Calculated properties

gas-phase dissociative ionization e⁻ + ScEtCl2 → ScCl2⁺ + C2H5 + 2 e⁻; PBE0-D3(BJ)//ωB97X-D3(BJ) (remark: not checked against measurements); minimum energy thermochemically required for the reaction at 0 K: 9.91 eV
hydrogen-terminated silicon (111) surface (one H per topmost atom) after replacing 7.8 hydrogen atoms per square nanometer with chlorine, recoil ejection of SiCl from the surface, 1.15 nm² cell, 0 K, one simulation of a 8.435 eV kick along the outward normal to the whole SiCl unit, which is anchored by 3 Si-Si bonds and whose Si sits 2.06 Å below the top atom; r2SCAN molecular dynamics; net spin moment inside the atomic spheres of the SiCl at 140.08 fs: 0.24 μ_B; net spin moment inside the atomic spheres of the SiCl at 181.07 fs: 0.26 μ_B